Relaxed structures from a DFT study of Al(CH3)2Cl adsorbed on Al-terminated Al3Ta(110) precovered with 8.6 CH3O per nm²

They can include metastable forms and reference structures, such as a clean host or a free molecule. Learned potentials proposed many of the starting structures, and made any amorphous part.

A slab (Al66C12H36O12Ta18), relaxed in rev-vdW-DF2 with the first 48 atoms held:
144
Lattice="10.8783 0 0 -2.7196 12.8247 0 0 0 25" pbc="T T F"
Al 1.36 2.138 6
Al 4.079 2.138 6
Al 6.799 2.138 6
Al 9.518 2.138 6
Al -1.36 6.412 6
Al 1.36 6.412 6
Al 4.079 6.412 6
Al 6.799 6.412 6
Al -1.36 10.687 6
Al 1.36 10.687 6
Al 4.079 10.687 6
Al 6.799 10.687 6
Al 0 0 7.36
Ta 2.72 0 7.36
Al 5.439 0 7.36
Ta 8.159 0 7.36
Ta 0 4.275 7.36
Al 2.72 4.275 7.36
Ta 5.439 4.275 7.36
Al 8.159 4.275 7.36
Al 0 8.55 7.36
Ta 2.72 8.55 7.36
Al 5.439 8.55 7.36
Ta 8.159 8.55 7.36
Al 1.36 2.138 8.72
Al 4.079 2.138 8.72
Al 6.799 2.138 8.72
Al 9.518 2.138 8.72
Al -1.36 6.412 8.72
Al 1.36 6.412 8.72
Al 4.079 6.412 8.72
Al 6.799 6.412 8.72
Al -1.36 10.687 8.72
Al 1.36 10.687 8.72
Al 4.079 10.687 8.72
Al 6.799 10.687 8.72
Ta 0 0 10.079
Al 2.72 0 10.079
Ta 5.439 0 10.079
Al 8.159 0 10.079
Al 0 4.275 10.079
Ta 2.72 4.275 10.079
Al 5.439 4.275 10.079
Ta 8.159 4.275 10.079
Ta 0 8.55 10.079
Al 2.72 8.55 10.079
Ta 5.439 8.55 10.079
Al 8.159 8.55 10.079
Al -1.361 10.69 11.45
Al 4.079 10.691 11.45
Al 1.357 2.142 11.468
Al 4.082 2.142 11.467
Al 6.796 2.142 11.468
Al 9.521 2.142 11.467
Al -1.36 6.417 11.451
Al 1.359 6.417 11.451
Al 4.079 6.418 11.451
Al 6.799 6.417 11.45
Al 1.36 10.691 11.45
Al 6.8 10.69 11.451
Ta 2.718 0.011 12.713
Ta 8.158 0.012 12.713
Ta -0.001 4.297 12.717
Ta 5.438 4.297 12.717
Ta 2.719 8.536 12.681
Ta 8.158 8.533 12.681
Al -0.001 0.015 12.921
Al 5.438 0.013 12.922
Al 2.719 4.308 12.904
Al 8.158 4.308 12.904
Al -0.001 8.585 12.899
Al 5.439 8.585 12.9
Al 1.346 2.216 14.238
Al 4.092 2.218 14.238
Al 6.785 2.216 14.238
Al 9.53 2.217 14.239
Al -1.363 6.464 14.224
Al 1.361 6.467 14.224
Al 4.076 6.467 14.223
Al 6.799 6.465 14.224
Al -1.34 10.727 14.194
Al 1.341 10.724 14.196
Al 4.096 10.723 14.197
Al 6.777 10.729 14.195
O -0.001 1.894 15.523
O 5.438 1.895 15.524
O 2.718 2.324 15.529
O 8.157 2.327 15.53
O 2.718 6.241 15.509
O 8.157 6.239 15.51
O -0.002 6.683 15.513
O 5.438 6.681 15.513
O -0.001 10.413 15.516
O 5.438 10.411 15.516
O 2.718 10.671 15.505
O 8.158 10.666 15.498
H 0.887 0.15 16.223
H 4.548 0.153 16.225
H 6.322 0.15 16.225
H 9.992 0.15 16.225
H -1.835 8.914 16.212
H 1.834 8.918 16.218
H 3.605 8.921 16.221
H 7.273 8.912 16.208
C 0 0.77 16.412
C 5.436 0.771 16.413
C 2.718 9.541 16.401
C 8.157 9.535 16.392
H 1.826 4.622 16.454
H 3.615 4.626 16.456
H 7.261 4.624 16.457
H 9.05 4.625 16.461
C 2.719 5.257 16.547
C 8.155 5.258 16.55
C 2.719 2.192 16.946
C 8.157 2.189 16.946
C -0.003 6.901 16.92
C 5.437 6.903 16.919
C -0.004 10.829 16.882
C 5.439 10.829 16.882
H -0.9 11.426 17.103
H 0.887 11.434 17.104
H 4.546 11.43 17.103
H 6.334 11.429 17.102
H 2.719 1.129 17.238
H 8.157 1.125 17.234
H -0.899 7.463 17.22
H 0.891 7.467 17.22
H 4.542 7.468 17.217
H 6.332 7.469 17.218
H 1.823 2.671 17.368
H 3.615 2.671 17.368
H 7.261 2.667 17.37
H 9.053 2.667 17.37
H 2.716 9.905 17.442
H 8.155 9.897 17.433
H 0.002 1.119 17.458
H 5.437 1.121 17.458
H 2.717 5.755 17.531
H 8.153 5.759 17.533
H -0.001 5.936 17.456
H 5.438 5.94 17.458
H -0.001 9.947 17.544
H 5.439 9.947 17.545

A slab (Al66C12H36O12Ta18), relaxed in rev-vdW-DF2 with the first 48 atoms held:
144
Lattice="10.8783 0 0 -2.7196 12.8247 0 0 0 25" pbc="T T F"
Al 1.36 2.138 6
Al 4.079 2.138 6
Al 6.799 2.138 6
Al 9.518 2.138 6
Al -1.36 6.412 6
Al 1.36 6.412 6
Al 4.079 6.412 6
Al 6.799 6.412 6
Al -1.36 10.687 6
Al 1.36 10.687 6
Al 4.079 10.687 6
Al 6.799 10.687 6
Al 0 0 7.36
Ta 2.72 0 7.36
Al 5.439 0 7.36
Ta 8.159 0 7.36
Ta 0 4.275 7.36
Al 2.72 4.275 7.36
Ta 5.439 4.275 7.36
Al 8.159 4.275 7.36
Al 0 8.55 7.36
Ta 2.72 8.55 7.36
Al 5.439 8.55 7.36
Ta 8.159 8.55 7.36
Al 1.36 2.138 8.72
Al 4.079 2.138 8.72
Al 6.799 2.138 8.72
Al 9.518 2.138 8.72
Al -1.36 6.412 8.72
Al 1.36 6.412 8.72
Al 4.079 6.412 8.72
Al 6.799 6.412 8.72
Al -1.36 10.687 8.72
Al 1.36 10.687 8.72
Al 4.079 10.687 8.72
Al 6.799 10.687 8.72
Ta 0 0 10.079
Al 2.72 0 10.079
Ta 5.439 0 10.079
Al 8.159 0 10.079
Al 0 4.275 10.079
Ta 2.72 4.275 10.079
Al 5.439 4.275 10.079
Ta 8.159 4.275 10.079
Ta 0 8.55 10.079
Al 2.72 8.55 10.079
Ta 5.439 8.55 10.079
Al 8.159 8.55 10.079
Al -1.359 6.414 11.449
Al 1.36 6.414 11.449
Al 4.08 6.414 11.45
Al 6.799 6.414 11.449
Al -1.36 10.695 11.45
Al 4.079 10.695 11.45
Al 1.355 2.134 11.468
Al 4.084 2.133 11.467
Al 6.794 2.134 11.468
Al 9.523 2.133 11.467
Al 1.36 10.695 11.45
Al 6.799 10.696 11.45
Ta 2.72 0.011 12.715
Ta 8.159 0.011 12.715
Ta 0.001 4.285 12.705
Ta 5.44 4.285 12.705
Ta 2.72 8.546 12.678
Ta 8.159 8.546 12.678
Al 0.001 -0.001 12.944
Al 5.44 -0.001 12.944
Al 2.72 4.278 12.902
Al 8.159 4.278 12.902
Al 0 8.579 12.897
Al 5.439 8.579 12.897
Al 1.355 2.208 14.248
Al 4.09 2.21 14.249
Al 6.794 2.208 14.248
Al 9.529 2.21 14.249
Al -1.352 6.433 14.192
Al 1.352 6.432 14.193
Al 4.087 6.433 14.192
Al 6.791 6.432 14.193
Al -1.361 10.672 14.205
Al 1.365 10.669 14.205
Al 4.078 10.672 14.205
Al 6.804 10.669 14.205
O 0.004 1.96 15.53
O 5.443 1.96 15.53
O 2.72 6.274 15.465
O 8.159 6.273 15.465
O 0 6.592 15.487
O 5.439 6.592 15.487
O 0.002 10.482 15.542
O 5.441 10.482 15.542
O 2.723 2.265 15.558
O 8.162 2.265 15.558
O 2.721 10.709 15.556
O 8.16 10.709 15.556
H 2.734 8.647 15.954
H 8.173 8.647 15.954
H 0.014 12.469 16.134
H 5.453 12.469 16.134
H 4.592 0.249 16.352
H 10.032 0.249 16.353
H 0.913 0.308 16.405
H 6.352 0.309 16.405
H -0.006 8.471 16.404
H 5.433 8.471 16.404
C 0.008 0.91 16.511
C 5.447 0.91 16.511
H 1.826 4.722 16.505
H 3.625 4.736 16.514
H 7.265 4.721 16.504
H 9.064 4.735 16.513
C 2.723 9.611 16.49
C 8.162 9.611 16.49
C 2.72 5.358 16.56
C 8.159 5.357 16.559
C 0.004 11.462 16.585
C 5.443 11.462 16.585
C -0.001 7.406 16.67
C 5.439 7.405 16.67
C 2.726 2.321 16.983
C 8.165 2.32 16.983
H -1.829 9.67 17.134
H 1.823 9.655 17.119
H 3.611 9.67 17.134
H 7.262 9.655 17.119
H 0.895 11.344 17.218
H 6.334 11.344 17.218
H -0.896 11.357 17.208
H 4.543 11.357 17.208
H 1.823 2.833 17.345
H 7.263 2.833 17.345
H 3.616 2.858 17.34
H 9.055 2.857 17.34
H -0.892 7.172 17.27
H 0.897 7.18 17.265
H 4.548 7.172 17.27
H 6.337 7.181 17.264
H 2.741 1.305 17.41
H 8.181 1.305 17.41
H -0.034 1.346 17.522
H 5.404 1.347 17.522
H 2.711 5.915 17.512
H 8.151 5.914 17.512

A slab (Al66C12H36O12Ta18), relaxed in rev-vdW-DF2 with the first 48 atoms held:
144
Lattice="10.8783 0 0 -2.7196 12.8247 0 0 0 25" pbc="T T F"
Al 1.36 2.138 6
Al 4.079 2.138 6
Al 6.799 2.138 6
Al 9.518 2.138 6
Al -1.36 6.412 6
Al 1.36 6.412 6
Al 4.079 6.412 6
Al 6.799 6.412 6
Al -1.36 10.687 6
Al 1.36 10.687 6
Al 4.079 10.687 6
Al 6.799 10.687 6
Al 0 0 7.36
Ta 2.72 0 7.36
Al 5.439 0 7.36
Ta 8.159 0 7.36
Ta 0 4.275 7.36
Al 2.72 4.275 7.36
Ta 5.439 4.275 7.36
Al 8.159 4.275 7.36
Al 0 8.55 7.36
Ta 2.72 8.55 7.36
Al 5.439 8.55 7.36
Ta 8.159 8.55 7.36
Al 1.36 2.138 8.72
Al 4.079 2.138 8.72
Al 6.799 2.138 8.72
Al 9.518 2.138 8.72
Al -1.36 6.412 8.72
Al 1.36 6.412 8.72
Al 4.079 6.412 8.72
Al 6.799 6.412 8.72
Al -1.36 10.687 8.72
Al 1.36 10.687 8.72
Al 4.079 10.687 8.72
Al 6.799 10.687 8.72
Ta 0 0 10.079
Al 2.72 0 10.079
Ta 5.439 0 10.079
Al 8.159 0 10.079
Al 0 4.275 10.079
Ta 2.72 4.275 10.079
Al 5.439 4.275 10.079
Ta 8.159 4.275 10.079
Ta 0 8.55 10.079
Al 2.72 8.55 10.079
Ta 5.439 8.55 10.079
Al 8.159 8.55 10.079
Al 6.801 6.414 11.45
Al -1.361 10.693 11.45
Al 4.079 10.691 11.446
Al 6.798 10.692 11.447
Al 1.356 2.142 11.469
Al 4.082 2.14 11.467
Al 6.796 2.14 11.469
Al 9.521 2.141 11.469
Al -1.361 6.416 11.453
Al 1.359 6.416 11.451
Al 4.079 6.415 11.45
Al 1.361 10.692 11.451
Ta 2.719 0.013 12.712
Ta 8.158 0.01 12.713
Ta -0.002 4.295 12.719
Ta 5.439 4.291 12.715
Ta 2.722 8.537 12.679
Ta 8.156 8.54 12.678
Al -0.002 0.014 12.923
Al 5.44 0.013 12.923
Al 2.718 4.303 12.905
Al 8.158 4.291 12.914
Al -0.001 8.595 12.899
Al 5.438 8.571 12.893
Al 1.347 2.217 14.243
Al 4.09 2.218 14.24
Al 6.79 2.195 14.248
Al -1.363 6.475 14.214
Al 1.361 6.473 14.22
Al 4.081 6.452 14.218
Al 6.795 6.454 14.213
Al -1.343 10.734 14.201
Al 1.341 10.735 14.199
Al 4.094 10.696 14.183
Al 6.786 10.694 14.184
Al 9.527 2.196 14.252
O 0.005 1.903 15.53
O 5.433 1.9 15.525
O 2.72 2.315 15.536
O 2.718 6.255 15.503
O 8.158 6.259 15.496
O 5.439 6.598 15.518
O -0.003 6.695 15.503
O 0 10.427 15.518
O 5.439 10.386 15.52
O 2.719 10.681 15.502
O 8.159 10.687 15.506
O 8.157 2.249 15.557
H -1.831 8.92 16.184
H 1.825 8.92 16.19
H 6.262 0.137 16.259
H 10.053 0.142 16.27
H 0.943 0.207 16.276
H 4.494 0.203 16.266
H 3.591 8.955 16.297
H 7.282 8.965 16.305
C 0.034 0.798 16.445
C 5.404 0.793 16.437
H 1.86 4.604 16.417
H 9.013 4.59 16.376
C 2.688 9.561 16.412
C 8.191 9.566 16.413
H 5.439 12.262 16.423
H 3.649 4.688 16.494
H 7.224 4.677 16.457
C 2.721 5.276 16.544
C 8.154 5.261 16.517
H 5.438 8.346 16.665
C 5.439 11.195 16.7
C 5.443 7.253 16.79
C -0.007 6.905 16.911
C 0.001 10.862 16.879
C 2.724 2.232 16.957
C 8.152 2.245 16.982
H -0.89 11.468 17.093
H 0.896 11.462 17.093
H -0.905 7.465 17.21
H 0.885 7.472 17.216
H 2.728 1.181 17.286
H 4.545 10.985 17.303
H 6.334 10.985 17.303
H 8.145 1.213 17.367
H 1.827 2.721 17.366
H 3.619 2.729 17.36
H 9.051 2.749 17.367
H 7.257 2.761 17.36
H -0.005 5.937 17.442
H 4.554 6.952 17.361
H 6.341 6.959 17.352
H 2.616 9.937 17.446
H 8.272 9.939 17.448
H 0.018 1.173 17.482
H 5.421 1.164 17.474
H 8.225 5.74 17.509
H 2.652 5.776 17.525
H -0.002 9.988 17.551

A slab (Al66C12H36O12Ta18), relaxed in rev-vdW-DF2 with the first 48 atoms held:
144
Lattice="10.8783 0 0 -2.7196 12.8247 0 0 0 25" pbc="T T F"
Al 1.36 2.138 6
Al 4.079 2.138 6
Al 6.799 2.138 6
Al 9.518 2.138 6
Al -1.36 6.412 6
Al 1.36 6.412 6
Al 4.079 6.412 6
Al 6.799 6.412 6
Al -1.36 10.687 6
Al 1.36 10.687 6
Al 4.079 10.687 6
Al 6.799 10.687 6
Al 0 0 7.36
Ta 2.72 0 7.36
Al 5.439 0 7.36
Ta 8.159 0 7.36
Ta 0 4.275 7.36
Al 2.72 4.275 7.36
Ta 5.439 4.275 7.36
Al 8.159 4.275 7.36
Al 0 8.55 7.36
Ta 2.72 8.55 7.36
Al 5.439 8.55 7.36
Ta 8.159 8.55 7.36
Al 1.36 2.138 8.72
Al 4.079 2.138 8.72
Al 6.799 2.138 8.72
Al 9.518 2.138 8.72
Al -1.36 6.412 8.72
Al 1.36 6.412 8.72
Al 4.079 6.412 8.72
Al 6.799 6.412 8.72
Al -1.36 10.687 8.72
Al 1.36 10.687 8.72
Al 4.079 10.687 8.72
Al 6.799 10.687 8.72
Ta 0 0 10.079
Al 2.72 0 10.079
Ta 5.439 0 10.079
Al 8.159 0 10.079
Al 0 4.275 10.079
Ta 2.72 4.275 10.079
Al 5.439 4.275 10.079
Ta 8.159 4.275 10.079
Ta 0 8.55 10.079
Al 2.72 8.55 10.079
Ta 5.439 8.55 10.079
Al 8.159 8.55 10.079
Al 1.36 6.416 11.45
Al 4.079 10.693 11.444
Al 6.798 10.693 11.445
Al 1.356 2.14 11.47
Al 4.082 2.139 11.469
Al 6.795 2.141 11.47
Al 9.521 2.14 11.469
Al 4.079 6.415 11.452
Al 6.8 6.413 11.451
Al 9.517 6.415 11.451
Al -1.36 10.693 11.451
Al 1.36 10.693 11.452
Ta 2.719 0.008 12.718
Ta 8.158 0.011 12.713
Ta -0.001 4.294 12.718
Ta 5.439 4.292 12.718
Ta 2.72 8.54 12.676
Ta 8.157 8.542 12.674
Al -0.001 0.008 12.926
Al 5.439 0.008 12.926
Al 2.719 4.306 12.906
Al 8.158 4.293 12.916
Al -0.001 8.588 12.894
Al 5.438 8.577 12.887
Al 1.347 2.218 14.241
Al 4.091 2.219 14.242
Al -1.361 6.474 14.21
Al 1.36 6.471 14.215
Al 4.074 6.474 14.219
Al 6.802 6.475 14.214
Al -1.346 10.712 14.208
Al 1.343 10.714 14.208
Al 4.092 10.693 14.182
Al 6.784 10.693 14.182
Al 6.79 2.192 14.251
Al 9.526 2.194 14.251
O 0.006 1.903 15.528
O 5.432 1.901 15.529
O 2.719 2.317 15.536
O 2.716 6.26 15.502
O 8.161 6.263 15.496
O -0.003 6.668 15.502
O 5.44 6.667 15.501
O -0.002 10.382 15.522
O 5.438 10.39 15.516
O 2.726 10.684 15.512
O 8.149 10.687 15.513
O 8.158 2.25 15.558
H 1.976 8.83 16.127
H 8.896 8.829 16.123
H 6.258 0.138 16.267
H 10.058 0.141 16.27
H 0.948 0.209 16.275
H 4.49 0.207 16.276
C 0.037 0.799 16.444
C 5.401 0.796 16.444
H 7.273 4.63 16.413
H 9.064 4.635 16.407
H 1.812 4.65 16.448
H 3.716 9.071 16.385
H 7.157 9.073 16.384
C 2.737 9.565 16.421
C 8.137 9.565 16.42
H 5.439 12.28 16.386
H 3.602 4.644 16.452
C 2.709 5.279 16.541
C 8.167 5.263 16.515
C 5.438 11.218 16.683
C -0.006 6.946 16.899
C 5.444 6.901 16.905
C -0.003 10.836 16.876
C 2.72 2.236 16.957
C 8.158 2.246 16.983
H -0.896 11.443 17.081
H 0.89 11.444 17.082
H -0.904 7.519 17.173
H 0.885 7.526 17.177
H 4.555 7.475 17.201
H 6.344 7.461 17.196
H 2.718 1.184 17.287
H 4.543 11.019 17.29
H 6.331 11.017 17.291
H 8.159 1.214 17.368
H 1.825 2.73 17.363
H 3.617 2.727 17.362
H 7.26 2.755 17.364
H 9.054 2.758 17.364
H 5.438 5.94 17.45
H 2.54 9.925 17.444
H 8.336 9.923 17.443
H 0.021 1.174 17.48
H 5.419 1.17 17.481
H 8.168 5.742 17.509
H 2.709 5.779 17.524
H -0.004 6.003 17.472
H -0.003 9.97 17.559

A slab (Al67C14ClH42O12Ta18), relaxed in rev-vdW-DF2 with the first 48 atoms held:
154
Lattice="10.8783 0 0 -2.7196 12.8247 0 0 0 27.5" pbc="T T F"
Al 1.36 2.138 6
Al 4.079 2.138 6
Al 6.799 2.138 6
Al 9.518 2.138 6
Al -1.36 6.412 6
Al 1.36 6.412 6
Al 4.079 6.412 6
Al 6.799 6.412 6
Al -1.36 10.687 6
Al 1.36 10.687 6
Al 4.079 10.687 6
Al 6.799 10.687 6
Al 0 0 7.36
Ta 2.72 0 7.36
Al 5.439 0 7.36
Ta 8.159 0 7.36
Ta 0 4.275 7.36
Al 2.72 4.275 7.36
Ta 5.439 4.275 7.36
Al 8.159 4.275 7.36
Al 0 8.55 7.36
Ta 2.72 8.55 7.36
Al 5.439 8.55 7.36
Ta 8.159 8.55 7.36
Al 1.36 2.138 8.72
Al 4.079 2.138 8.72
Al 6.799 2.138 8.72
Al 9.518 2.138 8.72
Al -1.36 6.412 8.72
Al 1.36 6.412 8.72
Al 4.079 6.412 8.72
Al 6.799 6.412 8.72
Al -1.36 10.687 8.72
Al 1.36 10.687 8.72
Al 4.079 10.687 8.72
Al 6.799 10.687 8.72
Ta 0 0 10.079
Al 2.72 0 10.079
Ta 5.439 0 10.079
Al 8.159 0 10.079
Al 0 4.275 10.079
Ta 2.72 4.275 10.079
Al 5.439 4.275 10.079
Ta 8.159 4.275 10.079
Ta 0 8.55 10.079
Al 2.72 8.55 10.079
Ta 5.439 8.55 10.079
Al 8.159 8.55 10.079
Al -1.359 6.417 11.448
Al 1.36 6.415 11.447
Al 6.797 6.42 11.449
Al -1.361 10.693 11.443
Al 1.359 10.694 11.446
Al 1.356 2.135 11.464
Al 4.084 2.133 11.466
Al 6.794 2.133 11.469
Al 9.522 2.133 11.466
Al 4.079 6.418 11.45
Al 4.079 10.695 11.459
Al 6.8 10.694 11.459
Ta 2.719 0.009 12.712
Ta 8.158 0.008 12.722
Ta 0 4.285 12.698
Ta 5.438 4.288 12.701
Ta 2.718 8.548 12.683
Ta 8.159 8.543 12.683
Al 0.001 0.007 12.933
Al 2.718 4.274 12.899
Al 8.158 4.298 12.891
Al -0.001 8.572 12.899
Al 5.44 8.602 12.915
Al 2.718 12.82 12.942
Al 1.352 2.2 14.24
Al 4.087 2.204 14.243
Al 6.786 2.238 14.236
Al 9.525 2.236 14.235
Al -1.363 6.435 14.2
Al 1.355 6.422 14.187
Al 4.086 6.43 14.189
Al 6.788 6.434 14.202
Al -1.358 10.675 14.175
Al 1.371 10.661 14.191
Al 6.784 10.728 14.236
Al 4.08 10.699 14.25
O 5.444 1.948 15.52
O -0.009 1.958 15.511
O 2.718 2.251 15.55
O 8.155 2.345 15.529
O 2.72 6.251 15.463
O 8.153 6.276 15.481
O 0.002 6.552 15.481
O 5.43 6.581 15.493
O 0 10.465 15.536
O 8.178 10.727 15.532
O 5.442 10.473 15.576
O 2.703 10.704 15.58
H 2.813 8.643 15.972
H 7.703 8.753 16.073
H -0.041 12.454 16.131
H 0.781 0.208 16.314
H 4.634 0.202 16.307
H 6.399 0.274 16.284
H 9.899 0.318 16.323
H 5.397 8.463 16.387
C -0.057 0.891 16.47
C 5.49 0.864 16.458
H 1.822 4.687 16.483
H 3.621 4.669 16.453
H 7.246 4.738 16.536
C 2.729 5.306 16.534
H 0.088 8.395 16.452
C 2.678 9.599 16.506
C 8.189 9.647 16.492
H 9.045 4.743 16.556
C 8.143 5.371 16.587
C -0.006 11.44 16.569
C 0.02 7.324 16.687
C 5.407 7.403 16.67
H -1.654 9.379 16.727
C 5.452 11.038 16.89
C 2.714 2.273 16.975
C 8.151 2.303 16.955
H 1.709 9.569 17.02
H 6.324 11.689 17.03
H 4.537 11.618 17.069
H -0.916 11.314 17.193
H 0.907 11.356 17.18
H 8.147 1.262 17.313
H 1.825 2.801 17.348
H 7.255 2.809 17.343
H 9.046 2.803 17.349
H 0.885 7.029 17.299
H -0.899 7.131 17.258
H 4.508 7.17 17.258
H 6.296 7.19 17.282
H 3.468 9.72 17.256
H 2.695 1.248 17.377
H 3.619 2.774 17.35
H 7.683 9.969 17.412
H -0.027 1.3 17.491
H 5.489 1.257 17.486
H 2.751 5.839 17.501
H 8.131 5.94 17.533
H 5.506 10.233 17.644
H -1.214 8.763 19.19
H 0.571 8.806 19.214
H 3.716 0.515 19.403
H 2.075 11.918 19.413
Al -0.382 11.166 19.614
C -0.339 9.218 19.677
Cl -2.317 12.08 19.712
C 1.156 12.346 19.846
H -0.344 8.884 20.728
H 1.347 12.5 20.921

A slab (Al67C14ClH42O12Ta18), relaxed in rev-vdW-DF2 with the first 48 atoms held:
154
Lattice="10.8783 0 0 -2.7196 12.8247 0 0 0 27.5" pbc="T T F"
Al 1.36 2.138 6
Al 4.079 2.138 6
Al 6.799 2.138 6
Al 9.518 2.138 6
Al -1.36 6.412 6
Al 1.36 6.412 6
Al 4.079 6.412 6
Al 6.799 6.412 6
Al -1.36 10.687 6
Al 1.36 10.687 6
Al 4.079 10.687 6
Al 6.799 10.687 6
Al 0 0 7.36
Ta 2.72 0 7.36
Al 5.439 0 7.36
Ta 8.159 0 7.36
Ta 0 4.275 7.36
Al 2.72 4.275 7.36
Ta 5.439 4.275 7.36
Al 8.159 4.275 7.36
Al 0 8.55 7.36
Ta 2.72 8.55 7.36
Al 5.439 8.55 7.36
Ta 8.159 8.55 7.36
Al 1.36 2.138 8.72
Al 4.079 2.138 8.72
Al 6.799 2.138 8.72
Al 9.518 2.138 8.72
Al -1.36 6.412 8.72
Al 1.36 6.412 8.72
Al 4.079 6.412 8.72
Al 6.799 6.412 8.72
Al -1.36 10.687 8.72
Al 1.36 10.687 8.72
Al 4.079 10.687 8.72
Al 6.799 10.687 8.72
Ta 0 0 10.079
Al 2.72 0 10.079
Ta 5.439 0 10.079
Al 8.159 0 10.079
Al 0 4.275 10.079
Ta 2.72 4.275 10.079
Al 5.439 4.275 10.079
Ta 8.159 4.275 10.079
Ta 0 8.55 10.079
Al 2.72 8.55 10.079
Ta 5.439 8.55 10.079
Al 8.159 8.55 10.079
Al 1.36 6.414 11.45
Al 4.08 6.415 11.444
Al 6.799 6.415 11.444
Al 1.355 2.133 11.468
Al 4.083 2.133 11.469
Al 6.794 2.133 11.47
Al 9.524 2.132 11.467
Al -1.36 6.414 11.45
Al -1.36 10.696 11.451
Al 1.361 10.696 11.451
Al 4.079 10.695 11.45
Al 6.798 10.695 11.451
Ta 2.719 0.012 12.715
Ta 8.158 0.011 12.714
Ta 0 4.285 12.705
Ta 5.439 4.285 12.704
Ta 2.721 8.546 12.678
Ta 8.157 8.548 12.677
Al 5.438 0.002 12.945
Al 2.717 4.276 12.902
Al 8.161 4.272 12.903
Al 0 8.583 12.896
Al 5.439 8.578 12.9
Al -2.719 12.823 12.943
Al 1.352 2.208 14.249
Al -1.35 6.443 14.189
Al 1.353 6.44 14.195
Al 4.087 6.418 14.178
Al 6.793 6.42 14.176
Al -1.364 10.668 14.211
Al 1.361 10.674 14.207
Al 4.076 10.678 14.205
Al 6.801 10.675 14.209
Al 4.087 2.209 14.254
Al 6.791 2.204 14.255
Al 9.525 2.205 14.251
O 0 1.957 15.528
O 5.438 1.966 15.537
O 2.725 6.284 15.464
O 8.158 6.277 15.452
O 0 6.596 15.485
O 5.442 6.57 15.491
O 0 10.483 15.542
O 5.436 10.49 15.546
O 8.16 2.243 15.562
O 2.717 2.268 15.558
O 2.718 10.714 15.555
O 8.158 10.708 15.557
H 8.136 8.65 15.977
H 2.714 8.654 15.957
H 0.002 12.47 16.137
H 5.431 12.477 16.141
H 5.445 8.512 16.291
H 0.881 0.277 16.379
H 4.551 0.301 16.413
H 6.314 0.295 16.413
H 9.998 0.277 16.379
H 7.29 4.676 16.433
H 9.086 4.714 16.446
H 0 8.463 16.428
C 0 0.908 16.511
C 5.435 0.931 16.535
H 3.594 4.704 16.48
H 1.797 4.769 16.533
C 8.174 5.323 16.517
C 2.718 9.619 16.492
C 8.157 9.619 16.504
C 2.721 5.365 16.557
C 5.434 7.457 16.604
C 0.001 11.463 16.587
C 5.434 11.47 16.592
C -0.009 7.394 16.682
C 2.709 2.329 16.985
C 8.165 2.317 16.988
H -1.82 9.662 17.127
H 1.828 9.673 17.133
H 3.612 9.673 17.126
H 4.52 7.282 17.197
H 6.351 7.281 17.206
H 7.278 9.692 17.158
H -0.894 11.349 17.216
H 0.896 11.349 17.215
H 4.538 11.354 17.219
H 6.328 11.357 17.221
H 3.607 2.847 17.349
H 7.267 2.839 17.346
H 1.814 2.862 17.336
H 9.059 2.854 17.338
H -0.909 7.162 17.268
H 0.88 7.152 17.283
H 2.698 1.315 17.414
H 8.175 1.307 17.426
H 0.001 1.347 17.521
H 5.436 1.386 17.538
H 8.161 5.846 17.487
H 2.766 5.92 17.512
H 5.482 4.643 18.016
C 5.477 4.843 19.101
Al 5.645 6.762 19.439
H 6.311 4.277 19.544
H 4.534 4.441 19.504
H 3.228 7.691 19.472
H 4.417 9.02 19.466
Cl 7.624 7.523 19.774
C 4.206 8.014 19.862
H 4.103 8.12 20.955
